(101)-oriented Ra2TeH2 surface (I4/mmm, #139), thickness t = 8.5 Å / HSEsol / computed band gap: 2.5 eV
SrAgBi (Pnma), (010) surface, 9.9 Å film / AM05 / computed band gap: 0.0 eV
(001)-oriented ErTiGe surface (P4/nmm, #129), thickness t = 7.6 Å / DFT (r2SCAN) / computed band gap: 0.0 eV
Zr2CoNiGe2 (Pmc21, #26) / HISS / computed band gap: 0.0 eV
Ag2Al3 (P-3m1, #164) / HSE03+SOC / computed band gap: 0.0 eV
(101)-oriented Ti5AlSb2 surface (I4/mcm, #140), thickness t = 11.5 Å / HISS / computed band gap: 0.0 eV
(010)-oriented PtAuAg2 surface (C2/m, #12), thickness t = 4.2 Å / hybrid DFT (HSE06) / computed band gap: 0.0 eV
(001)-oriented Mg5YAg6 surface (P2/m, #10), thickness t = 14.2 Å / hybrid DFT (HSE06) / computed band gap: 0.0 eV
(110)-oriented CoNi5Cu4 surface (P4/mmm, #123), thickness t = 7.0 Å / hybrid DFT (HSE06) / computed band gap: 0.0 eV
Ti3Te (Pm-3m, #221) / hybrid DFT (HSE06) / computed band gap: 0.0 eV
(100)-oriented LaPtAuSi2 surface (P4/nmm, #129), thickness t = 8.6 Å / DFT (r2SCAN) / computed band gap: 0.0 eV
(010)-oriented MgAgCl3 surface (P21/m, #11), thickness t = 13.0 Å / hybrid DFT (HSE06) / computed band gap: 4.4 eV
wurtzite CdO / HISS / computed band gap: 1.9 eV [expt.: CdO (phase not stated): optical gap = 2.1 eV (table mostly from optical gaps)]
Mn3FeSn2F12 (C2, #5) / HISS / computed band gap: 4.6 eV
HfPt6Ga (P4/mmm, #123) / hybrid DFT (HSE06) / computed band gap: 0.0 eV
K2CuO2, (110) film, about 11 Å thick (on the ordered crystal's own axes), with Co for the outermost Cu / DFT (LDA) / computed band gap: 0.0 eV
(001)-oriented Sc2InN3 surface (Cmcm, #63), thickness t = 6.8 Å / DFT-PBEsol / computed band gap: 1.5 eV
(11-20)-oriented Pt2Al3 surface (P-3m1, #164), thickness t = 6.3 Å / hybrid DFT (HSE06) / computed band gap: 0.0 eV
TaWReS6 (Cm, #8) / HSE12s+SOC / computed band gap: 1.0 eV
FeCo5Ni6 (Immm, #71) / DFT (r2SCAN) / computed band gap: 0.0 eV
(110)-oriented LiTaCoGa surface (F-43m, #216), thickness t = 8.3 Å / DFT (r2SCAN) / computed band gap: 0.0 eV
(10-11)-oriented V7Co6 surface (R-3m, #166), thickness t = 4.0 Å / hybrid DFT (HSE06) / computed band gap: 0.0 eV
(0001)-oriented Nb3C2 surface (R-3c, #167), thickness t = 12.5 Å / hybrid DFT (HSE06) / computed band gap: 0.0 eV
Sc2Co2Zn, (100) film, about 10 Å thick (on the ordered crystal's own axes), with Mn for the outermost Co / hybrid DFT (HSE06) / computed band gap: 0.0 eV